Crystal, Space group, Case, Theory, Remark, Formation energy [eV/atom], lab value
NbWS₃Te, "P3m1, no. 156", -, r²SCAN+rVV10, doubtful: it includes the strain energy of another functional's geometry, -0.9, -
Ca3PbF8, Pm-3m, -, SevenNet-0 (machine-learned potential), -, -3.5, -
SrInVO₄, "Pnma, no. 62", -, PBE+U, -, -2.5, -
ordered PtGe₀.₅Si₀.₅, "P2₁, no. 4", -, DFT (LDA), -, -0.5, -
ordered HfSn₀.₅Si₀.₅O₄, "Cmm2, no. 35", -, DFT (PBE), -, -2.7, -
ZrSn₃Te₈, "R3̄m, no. 166", -, DFT (r2SCAN), -, -0.3, -
BiNbSe₂Te₂, "P6̄m2, no. 187", -, DFT (PBEsol), doubtful: it includes the strain energy of another functional's geometry, -0.3, -
BaTiO3, Amm2, -, SevenNet-l3i5+D3(BJ) (machine-learned potential), -, -3.2, BaTiO3 (P4mm): formation enthalpy = -1659.8 kJ/mol (298 K)
Nb₂CN, "Pmm2, no. 25", -, SevenNet-l3i5 (machine-learned potential), -, -0.7, -
RuNi, "P4/mmm, no. 123", -, DFT (r2SCAN), -, 0.2, -
Ti₇C₃N₄, "I4mm, no. 107", -, DFT (PBEsol), -, -1.5, -
Gd3Co2B6, P63/m, -, PBE+U, -, -0.2, -
La₂SnN₂S₂, "P6̄m2, no. 187", -, DFT (PBEsol), -, -0.9, -
ordered Sn₀.₅Si₀.₅O₂, "P321, no. 150", -, DFT (r2SCAN), -, -2.2, -
Hf₄AlN₃, "P6₃/mmc, no. 194", -, DFT (PBEsol), -, -1.6, -
BiNb₂AsS₄, "P3̄m1, no. 164", -, DFT (PBEsol), doubtful: it includes the strain energy of another functional's geometry, -0.8, -
TaSnS₄, "P2/m, no. 10", -, PBE+D3(BJ), -, -0.8, -
AsNbO₄, "Pnna, no. 52", -, optB88-vdW, doubtful: it includes the strain energy of another functional's geometry, -2.3, -
ordered Si₀.₅Sn₀.₅, "Fm3̄m, no. 225", -, DFT (PBEsol), -, 0.3, -
Ba₂AuGaO₄, "P4/mmm, no. 123", -, DFT (PBE), -, -1.6, -
ordered CaSe₀.₂₅Te₀.₇₅, "P4̄m2, no. 115", -, rSCAN, doubtful: it includes the strain energy of another functional's geometry, -1.7, -
ordered In₀.₂Ga₀.₈Bi, "R3m, no. 160", -, PET-OMat-S (machine-learned potential), -, 0.0, -
HgSc₂S₄, "P4̄2m, no. 111", -, DFT (PBE), -, -1.2, -
PtCoGeSi, "P2₁/m, no. 11", -, optB88-vdW, doubtful: it includes the strain energy of another functional's geometry, -0.4, -
ScAl2P3, P-6m2, -, DFT (PBE), doubtful: it includes the strain energy of another functional's geometry, -0.7, -
cubic perovskite YAlO₃, -, -, DFT (PBEsol), -, -3.3, "YAlO3 (perovskite, Pnma): formation enthalpy = -1813.4 kJ/mol (298 K)"
rutile CrO2, P42/mnm, started as rutile, DFT (PBE), -, -1.9, formation enthalpy = -596.2 kJ/mol (298 K)
SnSi5C6, P3m1, -, PBE+D3, -, 0.0, -
ordered CdS₀.₅Se₀.₅, "P3m1, no. 156", -, DFT (PBEsol), -, -0.6, -
AuAgCd2, Pmm2, -, DFT (r2SCAN), doubtful: it includes the strain energy of another functional's geometry, -0.1, -
ordered TiCl₁.₅I₁.₅, "Pm, no. 6", -, PBE+D3(BJ), -, -1.4, -
Hf2GeSiO8, I-4, -, DFT (PBE), -, -2.9, -